Simulation summary

r2SCAN with half a core hole gives an O atom (neighbours Zn at 2.06 Å (which has 4 O), In at 2.17 Å (5 O), In at 2.22 Å (6 O), In at 2.33 Å (5 O); 2.49 Å from the defect) at an O vacancy (charge 0; the missing O was bonded to 3 In and 1 Zn; nearest metals In at 2.1 Å, Zn at 2.1 Å, In at 2.1 Å, In at 2.4 Å and In at 3.8 Å) in amorphous In-Zn mixed oxide with a molar In-to-Zn ratio of 5:1 (spectrum broadened by 1 eV, photon energies calibrated using the experimental ZnO peak) (remark: not checked against measurements; a learned potential made the glass; it may ionize in a larger cell) an O K-edge absorption intensity at the top of peak 1 of 2 (as a cross section) of 1.24 Mb and a peak absorption cross section at the oxygen K edge (2nd peak out of 2) of 0.90 Mb.

HSE06 gives the point defect Tc_{Al} in 2H-AlN (total magnetization (μB): 2 for q = +2, 1 for q = +1) (remark: such values missed their lab check) an E_rel (q = +2, from the q = +1 geometry) of 0.70 eV, a Huang–Rhys factor in charge state +2, starting from the geometry of charge state +1 of 14, an effective phonon energy ħΩ in charge state +2, along the +2/+1 configuration coordinate of 42 meV, an E_rel (q = +1, from the q = +2 geometry) of 0.70 eV, a Huang–Rhys factor in charge state +1, starting from the geometry of charge state +2 of 14 and an effective phonon energy ħΩ in charge state +1, along the +2/+1 configuration coordinate of 42 meV.

r2SCAN-D4//ωB97X-D3(BJ) (ωB97X-V for some structures) gives RuCl4 + H2O → RuH(OH)Cl4 (gas phase, oxidative addition) (remark: the same calculation in ωB97M-V missed its lab check on transition metals' reaction enthalpies; a ground state's spin is unsure; a structure keeps a stray imaginary mode; spin-contaminated; a species has a lower, rearranged form; the path may end in a higher isomer of the product) an enthalpy of reaction at 298 K of 200.8 kJ mol⁻¹.

binary-encounter-Bethe (BEB) theory on Hartree-Fock orbitals with an ωB97M-V threshold predicts that gaseous GaH(NH2)2 (name: diamidohydridogallium) (remark: this method missed its lab check) has a maximum total electron ionization cross section σ_max of 8.42 Å².

HSE06 predicts that a Zr_{Al}-La_{Al} pair in α-Al2O3 (energetically preferred configuration in each charge state) (remark: the supercell may bias an open shell's anisotropy; not checked against measurements) has a dE_f/dε_∥ ((001) biaxial strain, tension positive, charge state -1, EF = E_VBM) of -1041 meV/%, a minimum ∂E_form/∂ε over orientations, uniaxial tension along [100] with lateral relaxation, charge state -1, Fermi level at Ev of -410 meV/% and an upper limit over orientations of the formation energy vs. tensile strain slope, uniaxial stress along [100], charge -1, Fermi energy at the valence band edge of -341 meV/%.

optB86b-vdW on r2SCAN geometries predicts that Y diffusion via vacancies in TiAl3 (I4/mmm, No. 139) (on the Al sublattice, in a pair with one Al vacancy) (remark: the same calculation in r2SCAN missed its lab check) has a diffusion activation energy at constant vacancy concentration of 0.92 eV.

rev-vdW-DF2 with HSE06 band edges gives the point defect Au_{Ta} in Ta3N5 (Cmcm, No. 63) (8f Wyckoff site, 6 N neighbours at a mean 2.09 Å, elemental reservoirs) (remark: not checked against measurements) an energy of defect formation with the Fermi level at the gap centre of 8.86 eV and a most stable charge state with the Fermi level at midgap of 0.00 e.

a collision-limit estimate on r2SCAN-D4//PBE0-D3(BJ) predicts that the gas-phase reaction [AlMe2Et]2 → 2 AlMe2Et (remark: not checked against measurements) has a log10 of an upper bound on the high-pressure rate constant in s⁻¹ at 200 °C of 10.8 and a log10 of an upper bound on the high-pressure rate constant in s⁻¹ at 300 °C of 12.6.

HSE06 gives a V_Si defect in the near-interface region of SiO2-on-Si0.75Ge0.25(110) with Si0.75Ge0.25 pseudomorphically strained to Si (Si0.75Ge0.25 side, 2.6 Å from interface 2, Ge_2Si_2 site, EF at Si0.75Ge0.25 VBM, Si chemical potential from Si) (remark: one site in one model; includes a wider rearrangement of the stack; not checked against measurements) a formation energy, charge state 0 of 3.48 eV.

ωB97M-V/SMD//B3LYP-D4 gives the aqueous cleavage of the Ge-Ge bond of GeH(GeH3)(OH)-GeH3 (a cluster model of germanium) by acid hydrolysis with H3O⁺ (reactants plus 3 explicit H2O, etchant conc. 1 M, direct non-adduct route) (remark: this method missed its lab check; probably too high, as the hydronium must stay beside the bond) a free energy of the pre-reaction complex with respect to the isolated reactants at 25 °C of 17.7 kJ mol⁻¹, a ΔG(TS) relative to separated reactants (Ge–O formation, Ge–Ge scission, H transfer, 25 °C) of 168.7 kJ mol⁻¹ and a Gibbs free energy of the product complex relative to the separated reactants at 25 °C of 21.8 kJ mol⁻¹.

LDA gives polar orthorhombic (Pca21) Hf0.5Zr0.5O2 with Sr on 3.12% of the cation sites and compensating vacancies on 1.56% of the O sites (clamped to the polar phase's (001) plane at -2% biaxial strain, in its own lowest orientation, one quasi-random Zr16Hf15SrO63 cell) (remark: not checked against measurements) an energy relative to the polar o-phase (Pca2_1) film of -24.5 meV per formula unit.

r2SCAN gives an Pd atom occupying an Ti site in amorphous Ru50Ti50 (sample mean, one value per site) (remark: not checked against measurements; a learned potential made the glass; only 1 site gave a value; sites were chosen for an easy hop of the host's atom) a dopant–vacancy pair binding energy, adjacent Ti vacancy, positive if attractive of 0.13 eV and an energy barrier for hopping into an adjacent Ti vacancy of 1.01 eV.

RPBE//rev-vdW-DF2 gives the reaction Hf(N(CH3)2)3(Cp)* + H* → Hf(N(CH3)2)2(Cp)* + HN(CH3)2* on Hf/N-terminated HfN(100) (remark: a lower path, on which other bonds change too, may exist; only an estimate, as no saddle converged) a barrier height from the separately adsorbed reactants of 1.98 eV.

r2SCAN predicts that N on O's site in HfO2 (Pca21) (charge +3, at a 3-fold site of O, C1 symmetry, local vibrational mode: the highest of 2, mainly a stretch of O-N) (remark: its lab check passed, but had no case like this) has a harm. freq. of 930 1/cm, a localised-mode wavenumber in the harmonic approximation for ¹⁵N rather than ¹⁴N on the defect's N site of 911 1/cm and a harmonic vibrational frequency with ¹⁸O substituted for ¹⁶O at an O site 1.45 Å from the defect N atom of 916 1/cm.

HSE06 on r2SCAN geometries predicts that an O atom (bonded to 2 Ga and 2 Zn; 3.16 Å from the defect) at an O vacancy holding one H (charge +1; as H on metal; the missing O was bonded to 1 In, 1 Ga and 2 Zn; nearest metals Zn at 1.9 Å, Zn at 2.0 Å, Ga at 2.4 Å, In at 2.4 Å and Zn at 2.9 Å) in amorphous In-Ga-Zn-O (In:Ga:Zn = 1:3:6) (remark: such values missed their lab check; a learned potential made the glass) has an oxygen-17 quadrupolar coupling C_Q of 3.88 MHz.

CCSD(T) with measured sublimation enthalpies predicts that Pt(s) formation from PtF6(g) and 3 HCOOH(g) with 3 CO2(g) and 6 HF(g) as by-products has an enthalpy change of the reaction at 298 K of -11.93 eV.

r2SCAN predicts that an O atom (bonded to 1 Ga and 2 Zn; 2.91 Å from the defect) at an O vacancy with one H 2.9 Å away (charge -1; as H on metal; the missing O was bonded to 4 Zn; the metals nearest to the vacant site are Zn at 1.1 Å, Zn at 1.6 Å, Zn at 2.2 Å, Zn at 3.2 Å and Zn at 3.3 Å) in amorphous In-Ga-Zn-O (In:Ga:Zn = 1:1:4) (remark: not checked against measurements; a learned potential made the glass; metals trap two of the electrons, and in HSE06 such forms are almost never as stable as charge +1; includes a lasting rearrangement of the glass; without the cell's charged background, about 0.2 eV higher per unit of positive charge; with the core hole its sign may differ) has an initial-state O 1s core-level binding energy shift relative to the O average in the defect-free film of -0.06 eV and an initial-state chemical shift of the O 1s XPS binding energy from the same atom's defect-free value of 0.09 eV.

PBEsol on rescaled r2SCAN geometries gives a free-standing 0.8 nm diameter [100] nanowire of W2N (I41/amd) (18 atoms per repeat, as W12N6, 300 K, current along the wire) (remark: not checked against measurements; partly reconstructed from the ideal cut) a ballistic-limit conductance (chemical potential shift Δμ = -0.2 eV) of 5.11 G₀, a ballistic-limit conductance (chemical potential shift Δμ = -0.1 eV) of 5.85 G₀, a ballistic-limit conductance (chemical potential shift Δμ = +0.1 eV) of 4.98 G₀ and a ballistic-limit conductance (chemical potential shift Δμ = +0.2 eV) of 4.36 G₀.

LDA gives an AgInP2Se6 monolayer isostructural with monolayer CuInP2S6 (uniform polarization reversal at fixed lattice) (remark: not checked against measurements) a ferroelectric switching barrier of 1.88 meV per 10-atom cell.

PBEsol on r2SCAN geometries predicts that interstitially incorporated Nb in amorphous Si3N4 (total charge +4, EF halfway between the band edges, sample mean over cells with the metal at each cell's lowest-energy site) (remark: not checked against measurements; a learned potential made the glass; the guest binds to a flaw of the glass in some cells; this method may prefer other sites) has a solution energy relative to bulk Nb of 4.65 eV and a solution energy relative to a free Nb atom of -3.06 eV.

transition-state theory on RPBE//r2SCAN+rVV10 gives the reaction Si-H* + BCl3 → Si-Cl* + BHCl2 (ligand's swap with surface hydrogen) on (2×1) dimer reconstruction of silicon (100) bearing one chemisorbed hydrogen atom on each dimer atom (lateral cell size 1.18 nm²) (remark: not checked against measurements) a log10(r/s⁻¹) per free site from the gas at 1 Torr and 100 °C of -16.0, a log10(r/s⁻¹) per free site from the gas at 1 Torr and 200 °C of -12.4, a log10(r/s⁻¹) per free site from the gas at 1 Torr and 300 °C of -10.0 and a log10(r/s⁻¹) per free site from the gas at 1 Torr and 400 °C of -8.2.

optB86b-vdW on r2SCAN geometries gives antimony impurity atoms dissolved in W (Im-3m, No. 229) (remark: the same calculation in r2SCAN missed its lab check on differences between solutes) an activation energy for vacancy-mediated diffusion at equilibrium, referenced to the most stable site of 4.66 eV.

r2SCAN gives interstitial H in amorphous In-Nb oxide (In:Nb = 5:1) (charge +1, as a hydroxyl whose O is bonded to In at 2.14 Å, In at 2.19 Å, In at 2.49 Å, with the next O 2.12 Å from H) (remark: a learned potential made the glass; this method's wavenumbers just missed their lab check) a harmonic vibrational frequency of the O-H stretch of 3674 1/cm, an O-H bond length of 0.970 angstrom and a H Bader charge of 0.60 e.

HSE06 on r2SCAN+rVV10 geometries gives polar orthorhombic (Pca21) HfO2 with S on 6.25% of the anion sites (stress-free, Hf32O60S4 cell) (remark: not checked against measurements) a computed band-gap energy (counting any defect levels) of 4.03 eV.

TASK gives substitutional O at the C site near the interface between SiO2 and the polar faces of 4H-SiC (4H-SiC(000-1)/a-SiO2, C face, interface 2, 0.1 Å into a-SiO2, site coordinated by 4 Si) (remark: one site in one model; the same calculation in HSE06 missed its lab check) a +2/+1 CTL referenced to the 4H-SiC VBM of 1.57 eV and a +1/0 CTL referenced to the 4H-SiC VBM of 1.67 eV.

RPBE on r2SCAN geometries predicts that interstitially incorporated Pd in amorphous W64B20N16 (inserted into the largest voids, then relaxed, average over sites) (remark: the same calculation in r2SCAN missed its lab check; a learned potential made the glass; other atoms move most in some hops; single hops understate the barrier to diffusion) has a lowest barrier for a single hop of 1.53 eV and an E_sol at the saddle point of the easiest hop, referenced to bulk Pd of 2.29 eV.

PBE0-D3(BJ)//ωB97X-D3(BJ) predicts that the gas-phase dissociative ionization e⁻ + HfH(NMe2) → HfH + NMe2⁺ (rearranged) + 2 e⁻ (remark: not checked against measurements; the spin-orbit correction may lower a closed shell slightly too much) has a thermodynamic threshold (T = 0 K) of 9.97 eV.

HSE06-D3(BJ) on r2SCAN+rVV10 geometries predicts that a single H atom on suspended graphene containing a Stone–Wales defect (remark: barely checked against measurements) has an E_ads at the preferred site (vs. isolated atom, > 0 if bound) of 1.80 eV, an adsorption energy referenced to ½ H2, at the deepest site of 0.46 eV and a deepest-site energy referenced to an adatom on the defect-free sheet of -1.03 eV.

r2SCAN+rVV10 predicts that a surface Cu atom (bonded to 9 Cu, and to N of the adsorbate; 0.2 Å above the adsorbate-free surface's top heavy atom; one of 2 alike) beside intact adsorbed SiMe(NMe2)3 on bare Cu(111) (coverage 1.14 per nm²) has a smallest bonded Cu–Cu distance of 2.54 angstrom, an upper end of the Cu–Cu bond-length range of 2.64 angstrom and a Cu–N bond length to the adsorbate of 2.33 angstrom.

r2SCAN gives an O atom (bonded to 3 Ga; 2.67 Å from the defect) at interstitial H (charge -1; as a hydroxyl; nearest metals Ga at 2.4 Å, Ga at 2.5 Å, Ga at 2.8 Å, Ga at 3.0 Å and Ga at 3.2 Å) in amorphous Ga-Zn mixed oxide with a molar Ga-to-Zn ratio of 5:1 (remark: not checked against measurements; a learned potential made the glass; metals trap two of the electrons; includes a lasting rearrangement of the glass; without the cell's charged background, about 0.2 eV higher per unit of positive charge; with the core hole its sign may differ) an initial-state O 1s core-level binding energy shift relative to the O average in the defect-free film of -0.61 eV and an initial-state chemical shift of the O 1s XPS binding energy from the same atom's defect-free value of 0.00 eV.

ωB97M-V/SMD//B3LYP-D4 predicts that the Si-C bond-breaking step in wet etching of low-k SiCOH (modeled by the Si(CH3)(OH)2-CH3 cluster) by aqueous HF2⁻ (3 explicit H2O added, c(etchant) = 1 mol/L, alternative path other than the lowest found, dissociative) (remark: this method missed its lab check; rough, as a constrained structure stands in for a saddle) has an effective activation Gibbs energy at 25 °C (maximum rise above the lowest preceding minimum, reactants included) of 175.8 kJ mol⁻¹.

rev-vdW-DF2 predicts that HCl* on Al/Ni-terminated NiAl(110) precovered with 12.8 H*/nm² (lateral cell area: 0.94 nm²) has a Cl–H bond distance in the adsorbate of 1.31 angstrom.